DFT results

Formula  Space group  Case  Functional  Peak τ-scaled power factor σS²/τ at room temperature [×10¹⁰ W/(m K² s)]  Peak τ-scaled power factor σS²/τ at 600 K [×10¹⁰ W/(m K² s)]  Peak τ-scaled power factor σS²/τ at 900 K [×10¹⁰ W/(m K² s)]
La2ScSbO7  Imma  free carriers (electrons)  HSE06 + spin-orbit coupling  3.0  8.0  14